r2SCAN+U+rVV10 gives Sn2MnBr6 (C2/m) a convex hull distance ΔE_hull of 12 meV/atom, a crystallographic density D_x of 4.83 g/cm3 and a DFT+SOC formation energy of -0.954 eV atom⁻¹. r2SCAN+rVV10 predicts that NiS6F2(111) surface (C2/m) (outermost layer S, subsurface S, S (out of SF), S (out of SF) and S, from the bulk band edges) has an electron affinity χ of 4.09 eV. r²SCAN gives a (001)-oriented surface of monostrontium ruthenate (SrRuO3) (C222_1) (outermost layer a half-occupied layer of SrO, subsurface O and Ru) a surface energy per unit area of 1.43 J/m2. r2SCAN with HSE06 band edges predicts that a P monovacancy in chalcopyrite AlGaP2 (Δμ at the growth limit of lowest defect ΔH_f) (remark: further charges may be stable) has an energy of formation for net charge -3 with the electron chemical potential at the VBM of 9.47 eV. r²SCAN gives a dilute Ru solute in α-ditantalum carbide (P-3m1) (remark: it replaces Ta) a solution energy E_sol at solute saturation of 1.39 eV and a solute relaxation volume of -3.8 Å³ per solute atom. r2SCAN with HSE06 band edges gives W on the U site in ReO3-type uranyl oxide (remark: The perfect crystal gains by a distortion that a defect or a carrier set off in another calculation, so it is probably unstable at 0 K, and these numbers are for the undistorted form) a N_unpaired (q = +3) of 1, a N_unpaired (q = +2) of 0.00, a N_unpaired (q = +1) of 1 and a N_unpaired (q = 0) of 0.00. r2SCAN with HSE06 band edges predicts that C on the As site in Ga2CaAs2 (P6_3/mmc) (Δμ at the growth limit of lowest defect ΔH_f) has a formation energy (E_F = E_g/2) of 1.15 eV. r2SCAN with HSE06 band edges gives the H interstitial in monoclinic zinc tungsten oxide (remark: further charges may be stable) a N_unpaired (q = +1) of 0.00 and a N_unpaired (q = 0) of 1. r2SCAN+rVV10 gives a neutral Te monovacancy in germanium ditelluride (GeTe2) (I-42d) (μ_Te at the Te-rich limit) an energy of formation of 1.15 eV. r2SCAN with HSE06 band edges predicts that Be2SeS (I-42d) has a Fermi-level limit for hole doping measured upward from the top of the valence band of -0.42 eV and an n-type doping limit below the CBM of 0.26 eV. r2SCAN with HSE06 band edges gives B on the Sn site in SnCaSr (Pnma) (Δμ at the growth limit of lowest defect ΔH_f) an energy of formation for net charge 0 with the electron chemical potential at the VBM of 2.28 eV and an energy of formation for net charge -1 with the electron chemical potential at the VBM of 2.72 eV. r2SCAN+U gives VMgLa2O6(11-20) surface (R-3) (outermost layer O, subsurface O and O) an outward displacement of the outermost O atoms relative to the slab centre of -0.27 Å. r²SCAN gives TiHf5N6(131) surface (C2/m) (outermost layer TiHf5N6, subsurface TiHf5N6) a surface energy per unit area of 1.62 J/m2. r2SCAN with HSE06 band edges gives F on O's site in BaBe2Si2O7 (Pmn21) (site 4b at 0.13 0.73 0.86, in the growth that favours it most) a formation energy (E_F = E_g/2) of 0.52 eV. r2SCAN with HSE06 band edges predicts that Dy on the Ba site in Hf2Ba3O7 (I4/mmm) (4e (0, 0, 0.19)) (remark: further charges may be stable; 4f levels left out) has a charge-state transition level (1+/0) referenced to the VBM of 4.84 eV and a charge-state transition level (1+/0) under the CBM of 0.35 eV. r2SCAN with HSE06 band edges predicts that Gd on the Cu site in HfCu2Te3 (C2/m) (Wyck. 4i, x/a = 0.29, y/b = 0, z/c = 0.58) (remark: 4f levels left out) has a charge-state transition level (2+/1+) referenced to the VBM of 0.32 eV, a charge-state transition level (2+/1+) under the CBM of 0.23 eV, a charge-state transition level (1+/0) referenced to the VBM of 0.49 eV and a charge-state transition level (1+/0) under the CBM of 0.06 eV. r2SCAN with HSE06 band edges predicts that N on S's site in Ag2BeSiS4 (I-4) (remark: further charges may be stable) has a N_unpaired (q = 0) of 1 and a N_unpaired (q = -1) of 0.00. HSE06 predicts that Cd7MgTe8(110) surface (F-43m) (outermost layer a half-occupied layer of Cd4Te4, subsurface MgCd3Te4, from the bulk band edges) has an E_vac − E_VBM of 5.97 eV. r2SCAN with HSE06 band edges predicts that Mg vacancy in MgAl2SiN4 (I-42m) (in the growth that favours it most) (remark: further charges may be stable) has an energy of formation for net charge -1 with the electron chemical potential at the VBM of 6.48 eV and an energy of formation for net charge -2 with the electron chemical potential at the VBM of 9.03 eV. r²SCAN gives the (010) surface of AgAuS4 (P2/c) (ending in Ag over 2 S) a scalar surface stress ½ Tr f (positive if tensile) of 0.0 N/m. r2SCAN+rVV10 predicts that the (10-12) surface of ZnTe (P6422) (ending in ZnTe over ZnTe and ZnTe) has an outward displacement of the outermost Zn atoms relative to the slab centre of -0.98 Å and an outward displacement of the outermost Te atoms relative to the slab centre of 0.24 Å. r2SCAN+rVV10 gives NaLiAl2Te4 (I-42m) a formation energy of -0.76 eV atom⁻¹. r2SCAN with HSE06 band edges predicts that Zr on the La site in pyrochlore lanthanum hafnium oxide (Fd-3m) (Δμ at the growth limit of lowest defect ΔH_f) has a formation energy (E_F = E_g/2) of -0.44 eV. DD-RSH-CAM gives an O monovacancy in MgSrP3O2N5 (P2_1/c) (4e (0.28, 0.55, 0.45)) a charge-state transition level (2+/0) referenced to the VBM of 2.30 eV and a charge-state transition level (2+/0) under the CBM of 4.64 eV.